First-principles data

With r2SCAN, we obtain for BiTaO4 (Cm) a distance to the convex hull of 87 meV atom⁻¹, an atomization energy per atom of 5.94 eV/atom, a volumetric mass density of 8.23 g cm⁻³ and a formation energy per atom including spin-orbit coupling of -2.263 eV/atom. As measured, BiTaO4 (phase not stated) has a density of 9.149 g/cm³ (from XRD lattice parameters).